Simulation summary

PET-OMat-S+D3(BJ) (machine-learned potential) gives ordered In0.75Ga0.25Te0.125Se0.875 (Cm, no. 8) a frequency of the lowest Γ-point optical mode (negative values denote imaginary frequencies) of 35.25 1/cm. GW (G0W0@r2SCAN) predicts that a (111) slab of ordered Mg2Si0.25Sn0.75 (Pm-3m, no. 221) (7.7 Å slab) has a calculated direct band gap of 1.105 eV. BLYP predicts that a (100) slab of Mg2Si (P4/nmm, no. 129) (10.3 Å slab) (remark: doubtful: it includes the strain energy of another functional's geometry) has a specific surface energy of 0.59 J m-2. optPBE-vdW predicts that Sb substituting for Te in Zn3S2Te (P63mc) (1 in 6) has a calculated occupied-unoccupied gap of 0.000 eV.